Simulation summary

crystal & system & functional & remark & dielectric constant along c between fields of ±1 MV/cm & induced polarization along c at 1 MV/cm [μC/cm²] & ESD at 1 MV/cm along c [J/cm³] \\
\hline
perovskite BaZrO$_{3}$ supercell of 8 formula units with 1 Zr replaced by Al and another 1 by Ta & lowest-energy ordering found, zero-stress cell, space group P4/m, pseudocubic lattice parameters a ≤ b ≤ c, single domain at 0 K under fixed strain & DFT-LDA & not checked against measurements; its symmetry isn't settled & 56.3 & 4.89 & 2.40 \\